DFT results

Q: What does LAK on r²SCAN geometries give for a Zn atom (bonded to 4 O at 1.92 to 2.08 Å) in amorphous indium gallium zinc oxide with an atomic ratio of In:Ga:Zn = 1:1:4 (defect-free, quenched sample 2) (remark: such values missed their lab check; a learned potential made the glass)?
A: The quadrupole coupling C_Q of ⁶⁷Zn is 30.1 MHz.

Q: What does r²SCAN with semicore states give for a Zn atom (bonded to 4 O at 1.97 to 2.05 Å) in amorphous InGaZnO₄ with a low mass density of 5.53 g cm⁻³ (defect-free, quenched sample 3) (remark: such values missed their lab check; a learned potential made the glass)?
A: The quadrupole coupling C_Q of ⁶⁷Zn is 24.6 MHz.

Q: What does LAK on r²SCAN geometries give for a Zn atom (bonded to 5 O; 3.15 Å from the defect) at interstitial H (charge -1; as a hydroxyl; nearest metals Ga at 2.5 Å, Zn at 2.7 Å, In at 2.7 Å, Zn at 3.1 Å and In at 3.2 Å) in amorphous indium gallium zinc oxide with an atomic ratio of In:Ga:Zn = 4:1:1 (remark: such values missed their lab check; a learned potential made the glass; it may ionize in a larger cell; metals trap two of the electrons, and in HSE06 such forms are almost never as stable as charge +1)?
A: The quadrupole coupling C_Q of ⁶⁷Zn is -24.4 MHz.

Task: estimate the LAK on r²SCAN geometries result for a Zn atom (bonded to 5 O; 3.97 Å from the defect) at interstitial H (charge -1; as a hydroxyl; nearest metals In at 2.5 Å, Zn at 2.7 Å, In at 2.7 Å, In at 2.8 Å and Zn at 3.1 Å) in amorphous indium gallium zinc oxide with an atomic ratio of In:Ga:Zn = 3:1:1 (remark: such values missed their lab check; a learned potential made the glass; it may ionize in a larger cell; metals trap two of the electrons, and in HSE06 such forms are almost never as stable as charge +1).
Answer: quadrupole coupling C_Q of ⁶⁷Zn -18.5 MHz